According to DFT-r2SCAN, Mg3HfRh4 (space group P4/mmm) has an elastic constant (C11) of 251 GPa, an elastic constant (C12) of 92.2 GPa, an elastic constant (C13) of 98.7 GPa, an elastic constant (C33) of 229 GPa, an elastic constant (C44) of 79.0 GPa and an elastic constant (C66) of 70.7 GPa. At the r²SCAN+rVV10 level, C12H22Se2Si2 (space group P-1) shows a hole mass (at 7° from c) of 3.1 m_e and a hole mass (at 7° from the normal to the bc plane) of 6.4 m_e. According to r²SCAN+rVV10, La4Pd3Te8 (space group P-4m2) has a mean Bader basin volume (La) of 22.1 Å³, a mean Bader basin volume (Pd) of 19.8 Å³ and a mean Bader basin volume (Te) of 32.3 Å³. According to DFT-r2SCAN, Cu2ZnTeO6 (space group C2/c) has an electron mass (at 7° from a) of 3.9 m_e, an electron mass (at 7° from the normal to the ab plane) of 6.1 m_e and an electron mass (along b) of 14 m_e. At the DFT-r2SCAN level, La2ZnSi3 (space group Fmmm) shows an absorption of a small sphere in water (400 to 700 nm) of 16 μm²/μm³ and an absorption of a small sphere in water (700 to 1350 nm) of 5.6 μm²/μm³. According to r²SCAN+rVV10, Rb2Ce2ScS6 (space group C2/m) has a site moments (Ce) of 0.55 μB. At the DFT-r2SCAN level, marcasite-type CoSe2 shows a shear modulus of 51.8 GPa, a Young's modulus of 132 GPa, a Poisson ratio of 0.28, a density of 6.90 g/cm³, a hydrostatic bulk modulus of 99.3 GPa and a universal anisotropy index of 0.18. As measured, it has a density of 7.23 g/cm³ (marcasite, from X-ray cell). At the r²SCAN+U level, Mn2SnF6 (space group C2/m) shows an electrons per atom (filled shells, Mn 3d) of 5.1, a band centre from the valence band top (filled shells, Mn 3d) of -1.94 eV, an electrons per atom (filled shells, Sn 5s) of 1.9, a band centre from the valence band top (filled shells, Sn 5s) of -3.68 eV, an electrons per atom (filled shells, Sn 5p) of 0.7 and a band centre from the valence band top (filled shells, Sn 5p) of -4.95 eV. According to r²SCAN+rVV10, Ba4Bi2P (space group C2/m) has an energy above hull of 77 meV/atom, a cohesive energy of 3.65 eV/atom and a density of 5.91 g/cm³. At the DFT-r2SCAN level, MnAuGa (space group P-6m2) shows an elastic constant (C11) of 192 GPa, an elastic constant (C12) of 127 GPa, an elastic constant (C13) of 52.3 GPa, an elastic constant (C33) of 131 GPa and an elastic constant (C44) of 26.0 GPa. According to DFT-r2SCAN, Ag2Au8Si (space group Imm2) has an interband ε2 (3 eV) of 8.1 and an interband ε2 (5 eV) of 4.8. At the DFT-r2SCAN level, Y2MgPd (space group P4/mmm) shows a resistivity times mean free path along worst axis of 22.0 ×10⁻¹⁶ Ω m².